Simulation summary

Formula; System; Theory; Remark; Computed ⟨E⟩ − E_v of the impurity band in the bandgap [eV]; Computed in-gap impurity band minimum (energy above the VBM) [eV]; Computed upper edge of the in-gap impurity band relative to the VBM [eV]; Occupancy of the in-gap impurity band [%]; S-projected weight of the in-gap impurity band [%]; Percentage of the dopant-induced band in the gap residing on the atoms next to sulfur [%]
sulfur-doped 4H-SiC (P6_3mc) with [S_C] = 7.6×10²⁰ cm⁻³ (1.56% of that sublattice); periodic array of neutral dopants, site beside 4 Si (hexagonal), at the undoped r2SCAN lattice, site symmetry m, no spin-orbit coupling; HSE06 on r2SCAN geometries; "not checked against measurements; another form is close in energy, and other methods may prefer it"; 2.32; 2.02; 2.44; 100; 3; 26